Computed values

LDA predicts that o-Hf0.5Zr0.5O2 (Pca2₁, polar) ((111) film, -2% biaxial strain, one Hf16Zr16O64 SQS) (remark: not checked against measurements) has a mean static permittivity (at fixed strain) of 21.7, a static permittivity normal to the film (at fixed strain) of 22.9, a mean optical permittivity of 5.34, a static permittivity along the long axis a (at fixed strain) of 19.1, a static permittivity along b (at fixed strain) of 23.5 and a static permittivity along the polar axis c (at fixed strain) of 22.5.

LDA predicts that lanthanum-doped tetragonal ZrO2 (space group P42/nmc) with La on 12.5% of its cation sites and compensating vacancies on 3.12% of its O sites (+2% biaxial strain relative to the polar phase's (111) plane, lowest-energy orientation for this phase, one Zr28La4O62 SQS cell) (remark: the same calculation in r2SCAN+rVV10 missed its lab check; the tetragonal cell is distorted, and is tetragonal only on average) has a mean static permittivity (at fixed strain) of 45.7, a static permittivity normal to the film (at fixed strain, with its fourfold axis at about 55° to the film's normal) of 27.8, a lowest principal static permittivity (at fixed strain) of 26.2, a middle principal static permittivity (at fixed strain) of 34.9 and a highest principal static permittivity (at fixed strain) of 76.1.

LDA gives ZrO2:Sc (Pca2₁, 6.25% cation-site substitution, 1.56% of O sites vacant for charge balance) ((111) film, +2% biaxial strain, one Zr30Sc2O63 SQS) (remark: not checked against measurements) a mean static permittivity (at fixed strain) of 28.0, a static permittivity normal to the film (at fixed strain) of 27.5, a mean optical permittivity of 5.43, a static permittivity along the long axis a (at fixed strain) of 22.3, a static permittivity along b (at fixed strain) of 29.2 and a static permittivity along the polar axis c (at fixed strain) of 32.5.

LDA predicts that barium-doped ZrO2, monoclinic P21/c polymorph, 3.12% cation-site substitution, 1.56% of O sites vacant as compensation (+1% biaxial strain relative to the polar phase's (111) plane, lowest-energy orientation for this phase, one Zr31BaO63 SQS cell) (remark: not checked against measurements) has a mean static permittivity (at fixed strain) of 21.0, a static permittivity normal to the film (at fixed strain, with its long axis at about 55° to the film's normal, its twofold axis at about 55° to the film's normal and the normal within its obtuse angle) of 22.3, a mean optical permittivity of 5.47, a lowest principal static permittivity (at fixed strain) of 18.9, a middle principal static permittivity (at fixed strain) of 21.3 and a highest principal static permittivity (at fixed strain) of 22.8.

r2SCAN+rVV10 predicts that monoclinic (P21/c) HfO2 with Sr on 3.12% of the cation sites and compensating vacancies on 1.56% of the O sites (clamped to the polar phase's (111) plane at -2% biaxial strain, in its own lowest orientation, one quasi-random Hf31SrO63 cell) (remark: not checked against measurements; the monoclinic phase is strongly distorted) has a mean static permittivity (at fixed strain) of 22.0, a static permittivity normal to the film (at fixed strain, with its long axis at about 55° to the film's normal, its twofold axis at about 55° to the film's normal and the normal within its acute angle) of 21.9, a mean optical permittivity of 4.53, a lowest principal static permittivity (at fixed strain) of 16.0, a middle principal static permittivity (at fixed strain) of 21.8 and a highest principal static permittivity (at fixed strain) of 28.4.

PBEsol predicts that anatase TiO2 co-doped with 2 In on Ti and 2 F on O sites per 8 formula units (lowest-energy configuration in the search, zero-stress geometry, symmetry P-421m, a ≤ b along the parent anatase axes, single-domain crystal at constant strain, 0 K) (remark: the same calculation in r2SCAN+rVV10 missed its lab check) has a mean static permittivity of 42.4, a static permittivity along a of 51.6, a static permittivity along b of 51.6 and a static permittivity along c of 24.1.

r2SCAN+rVV10 gives polar orthorhombic (Pca21) HfO2 with Ba on 3.12% of the cation sites and compensating vacancies on 1.56% of the O sites ((001) film at +3% biaxial strain, one quasi-random Hf31BaO63 cell) (remark: not checked against measurements) a mean static permittivity (at fixed strain) of 26.4, a static permittivity normal to the film (at fixed strain) of 28.3, a mean optical permittivity of 4.67, a static permittivity along the long axis a (at fixed strain) of 20.9, a static permittivity along b (at fixed strain) of 30.0 and a static permittivity along the polar axis c (at fixed strain) of 28.3.

LDA predicts that gadolinium-doped HfO2, monoclinic P21/c polymorph, 6.25% cation-site substitution, 1.56% of O sites vacant as compensation (-3% biaxial strain relative to the polar phase's (001) plane, lowest-energy orientation for this phase, one Hf30Gd2O63 SQS cell) (remark: not checked against measurements) has a mean static permittivity (at fixed strain) of 16.4, a static permittivity normal to the film (at fixed strain, with its long axis along the film's normal and its twofold axis in the film's plane) of 14.4, a mean optical permittivity of 4.98, a lowest principal static permittivity (at fixed strain) of 14.2, a middle principal static permittivity (at fixed strain) of 17.0 and a highest principal static permittivity (at fixed strain) of 18.1.

PBEsol gives magnesium-doped tetragonal ZrO2 (space group P42/nmc) with Mg on 9.38% of its cation sites and compensating vacancies on 4.69% of its O sites (fully relaxed, single Zr29Mg3O61 SQS) (remark: the same calculation in r2SCAN+rVV10 missed its lab check) a mean static permittivity (at fixed strain) of 39.7, a lowest principal static permittivity (at fixed strain) of 23.5, a middle principal static permittivity (at fixed strain) of 46.5 and a highest principal static permittivity (at fixed strain) of 49.1.

r2SCAN+rVV10 predicts that In/Ta co-doped tetragonal Hf0.5Zr0.5O2 (P42/nmc) with 6.25% In and 6.25% Ta on the cation sites (fully relaxed, single Hf14Zr14In2Ta2O64 SQS) (remark: this method missed its lab check) has a mean static permittivity (at fixed strain) of 63.6, a lowest principal static permittivity (at fixed strain) of 17.9, a middle principal static permittivity (at fixed strain) of 81.0 and a highest principal static permittivity (at fixed strain) of 91.8.

PBEsol predicts that the tetragonal P42/nmc phase of ZrO2 in which lanthanum replaces 6.25% of the cations, filling consecutive cation planes normal to the polar phase's b axis one at a time, and 1.56% of the oxygen atoms are removed for charge balance (no applied stress or strain, modeled with a Zr30La2O63 cell) (remark: the same calculation in r2SCAN+rVV10 missed its lab check; the tetragonal cell is distorted, and is tetragonal only on average) has a mean static permittivity (at fixed strain) of 44.5, a lowest principal static permittivity (at fixed strain) of 24.9, a middle principal static permittivity (at fixed strain) of 50.6 and a highest principal static permittivity (at fixed strain) of 57.9.

PBEsol gives o-ZrO2 (Pca2₁, polar) ((001)-oriented film, -2% biaxial strain) (remark: not checked against measurements) a mean static permittivity (at fixed strain) of 24.6, a static permittivity normal to the film (at fixed strain) of 26.4, a mean optical permittivity of 5.53, a static permittivity along the long axis a (at fixed strain) of 21.2, a static permittivity along b (at fixed strain) of 26.1 and a static permittivity along the polar axis c (at fixed strain) of 26.4.

r2SCAN+rVV10 predicts that gallium-doped tetragonal ZrO2 (space group P42/nmc) with Ga on 6.25% of its cation sites and compensating vacancies on 1.56% of its O sites (-2% biaxial strain relative to the polar phase's (111) plane, lowest-energy orientation for this phase, one Zr30Ga2O63 SQS cell) (remark: this method missed its lab check) has a mean static permittivity (at fixed strain) of 44.1, a static permittivity normal to the film (at fixed strain, with its fourfold axis at about 55° to the film's normal) of 59.9, a lowest principal static permittivity (at fixed strain) of 18.9, a middle principal static permittivity (at fixed strain) of 36.3 and a highest principal static permittivity (at fixed strain) of 77.0.

LDA predicts that tetragonal (P42/nmc) HfO2 with La on 6.25% of the cation sites and compensating vacancies on 1.56% of the O sites (clamped to the polar phase's (111) plane at 0% biaxial strain, in its own lowest orientation, one quasi-random Hf30La2O63 cell) (remark: the same calculation in r2SCAN+rVV10 missed its lab check; the tetragonal cell is distorted, and is tetragonal only on average) has a mean static permittivity (at fixed strain) of 31.8, a static permittivity normal to the film (at fixed strain, with its fourfold axis at about 55° to the film's normal) of 34.1, a lowest principal static permittivity (at fixed strain) of 23.1, a middle principal static permittivity (at fixed strain) of 29.7 and a highest principal static permittivity (at fixed strain) of 42.5.

LDA gives a rutile TiO2/SnO2 (110) superlattice (3 and 1 cation planes in turn, stress-free, space group P1, the ideal rutile cell's axes a ≤ b, single domain at 0 K and fixed strain) (remark: the same calculation in r2SCAN+rVV10 missed its lab check; the rutile cell can't hold a distortion that may lower it; the cell is polar, so this may be a frozen ferroelectric's response; undoped rutile TiO2 comes out much too soft) a mean static permittivity of 220, a static permittivity normal to the layers of 45.2, a static permittivity along a of 58.0, a static permittivity along b of 56.6 and a static permittivity along c of 550.

r2SCAN+rVV10 predicts that tetragonal (P42/nmc) Hf0.5Zr0.5O2 with Al on 6.25% of the cation sites and compensating vacancies on 1.56% of the O sites (clamped to the polar phase's (001) plane at -3% biaxial strain, in its own lowest orientation, one quasi-random Hf15Zr15Al2O63 cell) (remark: this method missed its lab check; the tetragonal cell is distorted, and is tetragonal only on average) has a mean static permittivity (at fixed strain) of 30.5, a static permittivity normal to the film (at fixed strain, with its fourfold axis along the film's normal) of 18.1, a lowest principal static permittivity (at fixed strain) of 18.1, a middle principal static permittivity (at fixed strain) of 34.7 and a highest principal static permittivity (at fixed strain) of 38.8.